DFT results

tetragonal ZrHfN₂O (I4mm) by PBEsol => compression modulus 161 GPa
TaPt2 (Cmcm), -0.75% uniaxial strain along [100] by PBEsol => distance from Pt to its farthest first-shell neighbor 3.368 Å, mean transverse normal strain 0.450 %